At the r²SCAN+rVV10 level, one CO2 molecule in a-TiSi$_2$O$_6$ (at one cell's bottleneck, in a ring of 3 Ti, 3 Si and 6 O atoms, centred 2.28 Å from the nearest atom of the undisturbed glass, closest contact O to O 2.58 Å) (remark: a learned potential made the glass; for the intact gas, which may also react with the glass) shows a length of the hop over the barrier of 2.6 Å, a largest net move of an atom of the glass in the hop over the barrier of 0.4 Å, a barrier of that single hop from its shallower side (at coarser settings) of 0.12 eV and a barrier of that single hop from its deeper side (at coarser settings) of 0.48 eV.
According to r²SCAN+rVV10, one Kr atom in a-Si:H (10% H, H$_{12}$Si$_{108}$ cell) (at one cell's bottleneck, in a ring of 8 Si atoms, centred 2.17 Å from the nearest atom of the undisturbed glass, closest contact Kr to Si 2.82 Å) (remark: a learned potential made the glass; bonds of the glass change; a lower path may be missing) has a length of the hop over the barrier of 3.5 Å, a largest net move of an atom of the glass in the hop over the barrier of 0.4 Å, a barrier of that single hop from its shallower side (at coarser settings) of 1.10 eV and a barrier of that single hop from its deeper side (at coarser settings) of 2.28 eV.
At the r²SCAN+rVV10 level, one H2 molecule in a-Zr$_2$Al$_2$O$_7$ (at one cell's bottleneck, in a ring of 3 Al, 2 Zr and 5 O atoms, centred 1.17 Å from the nearest atom of the undisturbed glass, closest contact H to O 1.74 Å) (remark: a learned potential made the glass; bonds of the glass change; for the intact gas, which may also react with the glass; a lower path may be missing) shows a length of the hop over the barrier of 4.6 Å, a largest net move of an atom of the glass in the hop over the barrier of 0.2 Å, a barrier of that single hop from its shallower side (at coarser settings) of 1.58 eV and a barrier of that single hop from its deeper side (at coarser settings) of 1.91 eV.
At the r²SCAN+rVV10 level, one N2 molecule in a-MgAl$_2$O$_4$ (at one cell's bottleneck, in a ring of 5 Al, 1 Mg and 6 O atoms, centred 1.71 Å from the nearest atom of the undisturbed glass, closest contact N to O 2.21 Å) (remark: a learned potential made the glass; bonds of the glass change; the gas is partly an ion, which semilocal DFT favours; a lower path may be missing) shows a length of the hop over the barrier of 1.8 Å, a largest net move of an atom of the glass in the hop over the barrier of 1.4 Å, a barrier of that single hop from its shallower side (at coarser settings) of 0.48 eV and a barrier of that single hop from its deeper side (at coarser settings) of 0.68 eV.
At the r²SCAN+rVV10 level, one NH3 molecule in a-As$_2$Se$_3$ (at one supercell's bottleneck, with a closest H–Se contact of 2.57 Å and its centre 2.03 Å from the nearest atom of the empty host) (remark: a learned potential made the glass; a lower path may be missing) shows a length of the hop over the barrier of 3.9 Å, a largest net move of an atom of the glass in the hop over the barrier of 0.9 Å, a barrier of that single hop from its shallower side (at coarser settings) of 0.39 eV and a barrier of that single hop from its deeper side (at coarser settings) of 0.80 eV.
At the r²SCAN+rVV10 level, one Kr atom in a-ZrSiO$_4$ (at one cell's bottleneck, in a ring of 5 Zr, 4 Si and 9 O atoms, centred 1.84 Å from the nearest atom of the undisturbed glass, closest contact Kr to O 2.63 Å) (remark: a learned potential made the glass; bonds of the glass change) shows a length of the hop over the barrier of 4.6 Å, a largest net move of an atom of the glass in the hop over the barrier of 0.3 Å, a barrier of that single hop from its shallower side (at coarser settings) of 1.31 eV and a barrier of that single hop from its deeper side (at coarser settings) of 1.52 eV.
At the r²SCAN+rVV10 level, one Kr atom in low-k organosilicate glass (SiCOH) with a 1:1 CH3:Si ratio (Si$_{22}$C$_{22}$O$_{33}$H$_{66}$ supercell) (at one supercell's bottleneck, with a closest Kr–H contact of 2.71 Å and its centre 1.68 Å from the nearest atom of the empty host) (remark: the glass is a bond-switching model; the gas only turns or shifts at the saddle; the top is approximate, as no saddle converged) shows a length of the hop over the barrier of 0.1 Å, a largest net move of an atom of the glass in the hop over the barrier of 1.8 Å, a barrier of that single hop from its shallower side (at coarser settings) of 0.31 eV and a barrier of that single hop from its deeper side (at coarser settings) of 0.31 eV.
According to r²SCAN+rVV10, one Ne atom in a-GeS$_2$ (at one supercell's bottleneck, with a closest Ne–S contact of 2.75 Å and its centre 2.39 Å from the nearest atom of the empty host) (remark: a learned potential made the glass; the barrier is only a lower bound for its path; the top is approximate, as no saddle converged) has a length of the hop over the barrier of 4.0 Å, a largest net move of an atom of the glass in the hop over the barrier of 0.4 Å, a barrier of that single hop from its shallower side (at coarser settings) of 0.01 eV and a barrier of that single hop from its deeper side (at coarser settings) of 0.29 eV.